{"formula": "PbIn₈O₈", "sg": "Fm3̄m", "case": "(210) surface plane", "xc": "PBEsol", "work function [eV]": 4.5}
{"formula": "Ti4BN2", "sg": "Cmcm", "xc": "r2SCAN", "V/N [Å³/atom]": 11}